DFT results

* zinc blende ZnSe, paired Se-on-Zn and Zn-on-Se antisites, charge: 0: DFT-r2SCAN close anti-site pair energy 6.62 eV
* AgZn2InTe4 [#121], V_In^0, In-rich limit: r²SCAN+rVV10 defect formation energy 2.96 eV
* MgIn2S4 [Fd-3m], (100) surface, ending in half a plane of Mg over In2S4: DFT-r2SCAN average surface energy of the two slab faces 0.48 J m⁻², E_SS − E_V (filled surface states) 0.37 eV, tensile surface stress averaged over both faces and all in-plane directions 0.8 N/m
* magnetoplumbite-type calcium hexaaluminate, (10-12) surface plane, terminated by a half layer of Al over AlO, from the bulk band edges: DFT-HSE06 E_vac − E_CBM 0.69 eV
* CaSr3IrO6 [#167], statistically disordered mixed crystal: DFT-r2SCAN heat of formation -2.52 eV atom⁻¹
* 4H-silicon carbide, nearest-neighbor Be_Si–P_Si pair: DFT-HSE06 ε(-/0) − E_v 0.71 eV, E_c − ε(-/0) 2.43 eV
* Gd3ONSe2 [#12], V_O^0, O-rich limit: DFT-r2SCAN defect formation energy 6.53 eV
* TbAgAs2 [#62], (411) surface plane, terminated by As over As and Tb2Ag2As2: DFT-r2SCAN surface energy 0.90 J m⁻²
* TiO2(B) [C2/m], O vacancy, site 4i at 0.13 0 0.5: r²SCAN with HSE06 band edges (remark: further charges may be stable) ε(+/2+) − E_v 3.97 eV, E_c − ε(+/2+) 0.41 eV
* NaZn13-type LaCu13, (110) surface plane, terminated by Cu over 2 Cu: DFT-r2SCAN workfunction 4.31 eV
* Sr4FeSbO8 [#65], (010) surface plane, terminated by 2 O over 2 Sr, from the bulk band edges: r²SCAN+U E_vac − E_CBM 1.21 eV
* Mg2CdSeS2 [Cmc21], Mg vacancy, in the growth that favours it most: r²SCAN+rVV10 with HSE06 band edges (remark: further charges may be stable) midgap formation energy 1.91 eV
* stannite copper cadmium tin selenide, Al_Sn: DFT-HSE06 ε(-/0) − E_v 0.04 eV, E_c − ε(-/0) 0.57 eV
* Bi2Se3 [C2/m], (001) surface, ending in 2 Se over Bi: r²SCAN+rVV10 mean in-plane tensile surface stress 0.1 N/m
* CaAgSbTe3 [#11], F_Te, 2e (0.58, 0.25, 0.34): r²SCAN+rVV10 with HSE06 band edges ε(-/+) − E_v 0.57 eV, E_c − ε(-/+) 0.65 eV, ε(3-/-) − E_v 0.60 eV, E_c − ε(3-/-) 0.61 eV
* CdxMg1−xSe (x = 0.629) [#216], statistically disordered mixed crystal: DFT-HSE06 calculated E_gap with SO coupling 2.11 eV, calculated bowing parameter b of the energy gap 0.39 eV